a LiCr3O(PO4)3(100) slab in P2_1/m, No. 11 was studied in DFT-r2SCAN, where its surface energy per unit area equals 0.75 J/m².
The (021) surface of MgCl6 in P-1 was studied in DFT-r2SCAN, where its surface energy per unit area equals 0.07 J/m².